Computed values

Within DFT-r2SCAN, the Ga$_{16}$BeMg$_7$Si$_8$As$_{32}$ (110) surface in I-42m is found to have a surface energy of 0.73 J/m².
Within DFT-r2SCAN, the half-Heusler lithium zinc arsenide (211) surface is found to have a surface energy of 0.76 J/m².
the pyrochlore gadolinium zirconate (110) surface was studied in DFT-r2SCAN, where its surface energy equals 1.35 J/m².
the Co$_6$Ta$_7$ (0001) surface in R-3m was studied in DFT-r2SCAN, where its surface energy equals 2.72 J/m².
The (010) surface of Co3Al2B2 in Cmmm was studied in r²SCAN+rVV10, where its surface energy equals 2.21 J/m².
the Al$_3$Mn$_4$ (100) surface in C2/m was studied in DFT-r2SCAN, where its surface energy equals 1.44 J/m².
the GaSc$_4$S$_2$ (130) surface in Cmcm was studied in r²SCAN+rVV10, where its surface energy equals 1.12 J/m².
Experiment gives CaCO3 (R-3c) a surface energy of 0.23 J/m² (single crystal, (101) face, low temperature, cleavage). Within r²SCAN+rVV10, the aragonite calcium carbonate (101) surface is found to have a surface energy of 0.72 J/m².
the In$_2$HgGeN$_4$ (102) surface in I-42m was studied in DFT-r2SCAN, where its surface energy equals 1.44 J/m².
The (010) surface of Sr2V3O9 in Cc was studied in DFT-r2SCAN, where its surface energy equals 0.75 J/m².
Within r²SCAN+rVV10, the CuU$_8$Sb$_8$Te$_7$ (001) surface in I4mm is found to have a surface energy of 0.51 J/m².
The (131) surface of LiAuS in Fddd was studied in r²SCAN+rVV10, where its surface energy equals 0.64 J/m².